Task: estimate the rev-vdW-DF2 result for the reaction Ti(CH3CH(CH3)O)2N* → Ti(CH3CH(CH3)O)2* + N* on N/Ti-terminated TiN(100) (remark: this method puts whole depositions too far uphill).
Answer: Δ_rE for separately adsorbed species 2.52 eV